Calculated properties

Crystal, Space group, Case, Method, Remark, Static ε_r, measured
β-silicon nitride, "P63/m, no. 176", ε_biax = +0.75% in the (0001) plane, DFT-PBE, -, 8, "unstrained Si3N4 (β, P63/m): static permittivity 7.9 (ceramic, 298 K)"
aluminum nitride, "Fm-3m, no. 225", ε_biax = -2% in the (111) plane, DFT-PBEsol, -, 16, "unstrained AlN (wurtzite, P63mc): static permittivity 8.5 (300 K)"
tetragonal PTO, "P4mm, no. 99", ε_biax = +3.6% in the (100) plane, DFT-PBEsol, doubtful, 156, "unstrained PbTiO3 (perovskite, P4mm): static permittivity 200 (approximate value)"
NbNa3Se4, "I-43m, no. 217", -, DFT-r2SCAN, -, 14, -
GaScYN3, "P3m1, no. 156", ε_biax = -1% in the (0001) plane, DFT-PBE, -, 53, -
ferroelectric orthorhombic zirconium dioxide, -, ε_biax = -1.5% in the (001) plane, DFT-PBEsol, -, 24, unstrained ZrO2 (phase not stated): static permittivity 25 (approximate value)
gallium nitride, -, -, DFT-PBEsol, -, 11, "static permittivity 9 (hexagonal, 298 K)"
antiperovskite Na3OCl, -, ε_biax = +1% in the (001) plane, DFT (LDA), -, 17, -